Simulation summary

Crystal & Symmetry & Case & Method & Remark & Result \\
\hline
InGaZnO4 & P2/m, no. 10 & indium-site vacancy, Ga and Zn ordered in rows, charge 0, spin 1/2, on the In site with 6 O at a mean 2.19 Å, about C1 symmetry, nucleus: O with 1 O at 1.31 Å and 1 In at 2.41 Å, part of the defect and with the most spin & HSE06 & the state is in doubt; the sign means little, as η is near 1 & ¹⁷O nuclear quadrupole coupling e²Qq/h -14.0 MHz; quadrupolar asymmetry parameter η_Q 0.97 \\
ZnO & - & fluorine–vacancy complex (F_O–V_Zn), charge +1, spin 1, about Cs symmetry, nucleus: O with 4 Zn at 1.95 to 1.98 Å, 3.03 Å from the atom with the most spin, mean of 2 alike & r2SCAN on HSE06 geometries & - & ¹⁷O nuclear quadrupole coupling e²Qq/h -0.67 MHz; atomic spin population (Voronoi partitioning) 0.039 electrons \\
α-quartz SiO2 & P3221 & Ge on Si's site next to interstitial H, charge 0, spin 1/2, about C1 symmetry, nucleus: O with 1 Si at 1.62 Å and 1 Ge at 1.76 Å, 1.76 Å from the atom with the most spin & r2SCAN on HSE06 geometries & this charge is never the stable one & ¹⁷O nuclear quadrupole coupling e²Qq/h -5.34 MHz; atomic spin population (Voronoi partitioning) 0.122 electrons \\
m-HfO2 & - & oxygen divacancy (V_O–V_O), charge -3, spin 1/2, on the O site with 4 Hf at a mean 2.20 Å and the O site with 4 Hf at a mean 2.20 Å, about Ci symmetry, nucleus: O with 3 Hf at 2.03 to 2.12 Å, 5.14 Å from the atom with the most spin, mean of 2 alike & r2SCAN on HSE06 geometries & - & ¹⁷O nuclear quadrupole coupling e²Qq/h -0.88 MHz; atomic spin population (Voronoi partitioning) 0.005 electrons \\
corundum (Al2O3) & - & germanium–hydrogen complex (Ge_Al–H_i), charge +1, spin 1/2, about C1 symmetry, nucleus: O with 3 Al at 1.85 to 1.99 Å and 1 Ge at 1.93 Å, 1.93 Å from the atom with the most spin & r2SCAN on HSE06 geometries & this charge is never the stable one; the sign means little, as η is near 1 & ¹⁷O nuclear quadrupole coupling e²Qq/h -2.70 MHz \\
sinoite (Si2N2O) & - & oxygen–vacancy complex (O_N–V_Si), charge 0, spin 1/2, about C1 symmetry, nucleus: O with 2 Si at 1.62 to 1.64 Å, 2.73 Å from the atom with the most spin & r2SCAN on HSE06 geometries & - & ¹⁷O nuclear quadrupole coupling e²Qq/h -5.33 MHz; atomic spin population (Voronoi partitioning) 0.016 electrons \\
HfZrO4 & Pc, no. 7 & copper substituting for hafnium, polar orthorhombic phase, Hf and Zr in alternate (001) planes, charge 0, spin 3/2, about C1 symmetry, nucleus: O with 1 Cu at 1.98 Å, 1 Hf at 2.12 Å and 2 Zr at 2.14 to 2.27 Å, 1.98 Å from the atom with the most spin & r2SCAN on HSE06 geometries & a lower, rearranged state exists & ¹⁷O nuclear quadrupole coupling e²Qq/h -3.19 MHz; atomic spin population (Voronoi partitioning) 0.189 electrons \\
rutile (TiO2) & - & copper substituting for titanium, charge -2, spin 1/2, about C2h symmetry, nucleus: O with 2 Ti at 1.85 to 1.94 Å and 1 Cu at 1.97 Å, 1.97 Å from the atom with the most spin, mean of 2 alike & r2SCAN on HSE06 geometries & - & ¹⁷O nuclear quadrupole coupling e²Qq/h 2.28 MHz; atomic spin population (Voronoi partitioning) 0.087 electrons \\
beta-Ga2O3 & C2/m & Fe on Ga's site, charge +1, spin 2, on the Ga site with 6 O at a mean 2.00 Å, about C1 symmetry, nucleus: O with 2 Ga at 1.84 to 1.94 Å and 1 Fe at 1.96 Å, 1.96 Å from the atom with the most spin & r2SCAN on HSE06 geometries & the ground state is unsure & ¹⁷O nuclear quadrupole coupling e²Qq/h 4.15 MHz; atomic spin population (Voronoi partitioning) 0.205 electrons \\
monoclinic ZrO2 & - & oxygen divacancy (V_O–V_O), charge -1, spin 1/2, on the O site with 4 Zr at a mean 2.21 Å and the O site with 4 Zr at a mean 2.21 Å, about Ci symmetry, nucleus: O with 3 Zr at 2.05 to 2.15 Å, 3.69 Å from the atom with the most spin, mean of 2 alike & r2SCAN on HSE06 geometries & - & ¹⁷O nuclear quadrupole coupling e²Qq/h -0.40 MHz; atomic spin population (Voronoi partitioning) 0.014 electrons \\
4H-SiC & P63mc & Cl on C's site next to interstitial O, 4H polytype, charge 0, spin 1/2, on the quasi-cubic site of C, about Cs symmetry, nucleus: O with 3 Si at 1.68 to 1.99 Å, part of the defect, 3.91 Å from the atom with the most spin & r2SCAN on HSE06 geometries & - & ¹⁷O nuclear quadrupole coupling e²Qq/h 4.74 MHz; atomic spin population (Voronoi partitioning) 0.001 electrons \\
hexagonal La2O3 & P-3m1, no. 164 & oxygen interstitial, charge +1, spin 1/2, about Ci symmetry, nucleus: O with 1 O at 1.32 Å and 3 La at 2.55 to 2.60 Å, part of the defect and with the most spin, mean of 2 alike & DD-PBE0 on HSE06 geometries & this charge is never the stable one; the sign means little, as η is near 1 & ¹⁷O nuclear quadrupole coupling e²Qq/h 14.7 MHz \\